First-principles data

HSE06 hybrid DFT gives a complex of O-site F and Zr-site Nb in monoclinic zirconium(IV) oxide (charge +1, spin 1/2, on the O site with 3 Zr at a mean 2.09 Å, about C1 symmetry, nucleus: Zr with 7 O at 2.05 to 2.26 Å, 3.4 Å from the atom with the most spin) (remark: hardly checked against measurements for such a metal; the isotropic part is numerically unsure by about 3 MHz; the isotropic part lacks core polarization) an isotropic ⁹¹Zr hyperfine coupling a of -10.5 MHz.